First-principles data

With r²SCAN+U, we obtain for CuCmO2 [R-3m] a highest magnetic moment on any atom of 6.40 Bohr magnetons, a μ_0M_s of 0.00 T and a FM stabilisation energy against the most favourable competing order of -23 meV per magnetic atom. Calculations on a (100)-oriented surface of CuS2Zn [I-42d, tetragonal] with DFT-r2SCAN yield a WF of 5.50 eV. With an independent-particle absorption spectrum (r²SCAN, shifted to HSE06's gap), we obtain for Sc2WO6 [P2/c] (gap: HSE06, wavelength: 589, thickness: 500) a computed absorption onset relative to the band gap of 0.07 eV, a n at 589 nm of 2.28 and a birefringence at a wavelength of 589 nm of 0.104. With HSE06, on the structure from r²SCAN, of the electrons alone, at long wavelengths, we obtain for Ba3NbO6 [P1, triclinic] a linear birefringence of 0.300 and a refractive index of 2.043. With DFT-r2SCAN, we obtain for HfO6Pb2Ti [P21/c, monoclinic] (gap: HSE06, wavelength: 532, thickness: 500) a computed Kane parameter Ep for the transition across the lowest direct bandgap of 0.00 eV. Calculations on AlFeNbRu [P4/nmm, tetragonal] with DFT-r2SCAN yield a ρ_calc of 8.41 g cm⁻³, a decomposition energy ΔEd (compound minus competing phases) of 28 meV/atom and an energy of cohesion of 5.71 eV per atom. With DFT-r2SCAN, we obtain for Be4O9V2 [P-4, tetragonal] an atomic volume of 10.7 Å³ per atom. Calculations on a (011)-oriented surface of Bi2CaNiPtTi [I212121, orthorhombic] (no spin) with DFT-r2SCAN yield an E_surf of 1.02 J/m².